DFT results

We ran r2SCAN+rVV10 on a surface Co atom (bonded to 9 Co, and to N of the adsorbate; 0.2 Å above the adsorbate-free surface's top heavy atom; one of 2 alike) beside the adsorbed product of the step SiH3(NiPr2) → SiH3* + NiPr2* on clean (0001) surface of cobalt (coverage 1.19 per nm²) (remark: the product may have lower forms) and found that its shortest bond length Co-Co is 2.41 Å, its longest bond length Co-Co is 2.55 Å and its bond length Co-N (to the adsorbate) is 2.03 Å.